| Crystal | Space group | Functional | Remark | Result |
|---|---|---|---|---|
| Be2CdSe2Te | Cmc21 | r2SCAN meta-GGA | - | V/N 22.1 A^3/atom |
| MgAu2GeS2Se2 | C2 | r2SCAN meta-GGA | doubtful | electron effective mass 0.35 m_0 |
| NaBaBi | P4/nmm | GGA-PBEsol | - | formation energy per atom -0.77 eV/atom |
| KCs4CuO2Se | P4/mmm | PBEsol+U | - | electron effective mass 0.43 m_0 |
| LiMg2GaS4 | I-42m | SG4 | - | electron effective mass 0.29 m_0 |
| chalcopyrite MgSiP2 | I-42d | GGA-PBEsol | - | G_VRH 31.99 GPa; Young's modulus E in the Hill approximation 84.11 GPa; single-crystal elastic constant C11 123.8 GPa; single-crystal elastic constant C12 54.71 GPa; single-crystal elastic constant C13 65.44 GPa; single-crystal elastic constant C33 78.36 GPa |
| RuRh4Ga5 | P4/mmm | HSE06 hybrid DFT | - | D(E) averaged from about 0.2 eV below to about 0.2 eV above E_F 0.186 states/eV per atom; G_VRH 96.14 GPa; Young's modulus E in the Hill approximation 251.1 GPa; single-crystal elastic constant C11 347.2 GPa; single-crystal elastic constant C12 157.8 GPa; single-crystal elastic constant C13 142.4 GPa |
| Hg2SnSiSb4 | I-4 | LMBJ | - | calculated energy band gap 0.00 eV |